crystal & space group & case & theory & result \\
\hline
Cu$_{2}$Se$_{3}$ & R-3m & - & rVV10 & density of states within about 0.2 eV of the Fermi level 0.613 states/eV per atom \\
Au$_{2}$GaMn & Fm-3m & at the lattice parameters of MnRh$_{2}$Ga & rSCAN & density of states within about 0.2 eV of the Fermi level 0.306 states/eV per atom; mean Fermi velocity 9.644 10⁵ m/s; spin polarisation near the Fermi level -17.49 %; largest spin moment on one atom 3.690 μB \\
Co$_{3}$FePd$_{3}$ & Imm2 & at 8 gigapascals & v2-sregTM & density of states within about 0.2 eV of the Fermi level 0.664 states/eV per atom; spin polarisation near the Fermi level -63.29 %; largest spin moment on one atom 2.854 μB \\
C$_{5}$Nb$_{2}$Ta$_{2}$ & Cm & - & r2SCAN & density of states within about 0.2 eV of the Fermi level 0.360 states/eV per atom \\